Computed values

formula  space group  system  theory  remark  result
BaAgAlH<sub>6</sub>  #216  -  DFT (LDA)  -  average DOS within approximately ±0.4 eV of the Fermi level 0.074 states/eV per atom
LaNi<sub>6</sub>Ge<sub>4</sub>  #187  indium substitutional on germanium (9-fold site), 1 of 12 replaced  SOGGA  -  average DOS within approximately ±0.4 eV of the Fermi level 0.590 states/eV per atom
Ti<sub>4</sub>AlC<sub>3</sub>  #194  boron substitutional on carbon (site 1 of 2), x_B = 16.7%  DFT-PBEsol  -  average DOS within approximately ±0.4 eV of the Fermi level 0.384 states/eV per atom
Pt<sub>2</sub>Cu<sub>3</sub>  #12  zinc substitutional on platinum, 1 of 12 replaced  DFT-PBEsol  -  average DOS within approximately ±0.4 eV of the Fermi level 0.542 states/eV per atom
Ag<sub>6</sub>Zn<sub>6</sub>Sn  #12  copper substitutional on silver (site 3 of 3), 1 of 12 replaced  hybrid DFT (HSE06)  -  average DOS within approximately ±0.4 eV of the Fermi level 0.227 states/eV per atom
ordered Sn<sub>0.25</sub>Ge<sub>0.3125</sub>Si<sub>0.4375</sub>  #8  -  DFT (LDA)  -  average DOS within approximately ±0.4 eV of the Fermi level 0.086 states/eV per atom
Hf<sub>2</sub>TiSi<sub>2</sub>  #127  neutral silicon vacancy, 30-atom simulation cell  hybrid DFT (HSE06)  -  average DOS within approximately ±0.4 eV of the Fermi level 0.628 states/eV per atom
Y5Zn2Bi  I4/mcm  Zr substituting for Y (14-fold site), 1 in 20  hybrid DFT (HSE06)  -  average DOS within approximately ±0.4 eV of the Fermi level 0.645 states/eV per atom
GaGe2Bi  I-42d  -  r2SCAN+SOC  -  average DOS within approximately ±0.4 eV of the Fermi level 0.112 states/eV per atom
CaMgSb  #139  hafnium substitutional on calcium, 1 of 18 replaced  TASK  -  average DOS within approximately ±0.4 eV of the Fermi level 0.151 states/eV per atom
K<sub>3</sub>ScTa<sub>2</sub>O<sub>9</sub>  #164  -  DFT (LDA)  -  average DOS within approximately ±0.4 eV of the Fermi level 0.535 states/eV per atom
Ta<sub>3</sub>CN<sub>2</sub>  #187  oxygen substitutional on nitrogen (site 1 of 2), 1 of 16 replaced  OFR2  -  average DOS within approximately ±0.4 eV of the Fermi level 0.341 states/eV per atom
ordered Hf<sub>1.5</sub>Zr<sub>0.5</sub>BiAs  #156  silicon substitutional on arsenic (next to 6 Hf), 1 of 8 replaced  DFT (r2SCAN)  -  average DOS within approximately ±0.4 eV of the Fermi level 0.346 states/eV per atom
MnIr<sub>2</sub>Ga  #225  chromium substitutional on manganese, 1 of 8 replaced  BEEF-vdW  -  average DOS within approximately ±0.4 eV of the Fermi level 0.509 states/eV per atom; spin polarisation in the vicinity of the Fermi level 87.65 %; total spin moment m<sub>s</sub> of the cell 31.28 μB; maximum spin magnetic moment on a single atom 3.463 μB
TaW<sub>3</sub>Se<sub>5</sub>Te<sub>3</sub>  #156  neutral interstitial selenium, 48-atom simulation cell  rVV10  doubtful: the cells may differ in a second way, such as a distortion that only some of them made, so their differences needn't come from the stated change  average DOS within approximately ±0.4 eV of the Fermi level 0.418 states/eV per atom
Sr<sub>7</sub>Au<sub>3</sub>  #186  -  DFT-PBEsol  -  average DOS within approximately ±0.4 eV of the Fermi level 0.802 states/eV per atom
PbO<sub>2</sub>  #62  gallium substitutional on lead, 1 of 8 replaced  hybrid DFT (HSE06)  -  average DOS within approximately ±0.4 eV of the Fermi level 0.507 states/eV per atom
L12 Pt<sub>3</sub>Sn  -  -  DFT (r2SCAN)  -  average DOS within approximately ±0.4 eV of the Fermi level 0.317 states/eV per atom
Pt<sub>2</sub>Cu<sub>3</sub>Zn<sub>3</sub>  #47  neutral zinc vacancy (site 1 of 3), 32-atom simulation cell  r2SCAN+SOC  -  average DOS within approximately ±0.4 eV of the Fermi level 0.263 states/eV per atom
HfSnS<sub>2</sub>Te<sub>2</sub>  #156  -  optB88-vdW  -  average DOS within approximately ±0.4 eV of the Fermi level 0.296 states/eV per atom
ordered Hf<sub>0.5</sub>Ti<sub>1.5</sub>Al  #164  gallium substitutional on aluminum, 1 of 12 replaced  DFT-PBEsol  -  average DOS within approximately ±0.4 eV of the Fermi level 0.998 states/eV per atom
Y<sub>5</sub>ScSb<sub>6</sub>  #12  tin substitutional on antimony (site 2 of 2), 1 of 18 replaced  DFT-PBEsol  -  average DOS within approximately ±0.4 eV of the Fermi level 0.223 states/eV per atom
WAl<sub>4</sub>  #8  lead substitutional on aluminum (site 4 of 7), 1 of 24 replaced  DFT-PBEsol  -  average DOS within approximately ±0.4 eV of the Fermi level 0.270 states/eV per atom
Sc3AsTe3  P21/m  neutral As vacancy, 28-atom cell  optB86b-vdW  -  average DOS within approximately ±0.4 eV of the Fermi level 0.328 states/eV per atom